With TASK, we obtain for an O vacancy with added H near the interface of amorphous Al2O3 on bixbyite In2O3(001) (0.1 Å into the amorphous Al2O3 from interface 1) (remark: one site in one model; the passivant doesn't stay bonded at the defect; the same calculation in HSE06 missed its lab check) an E(+3/+1) − E_V in bixbyite In2O3 of 1.97 eV.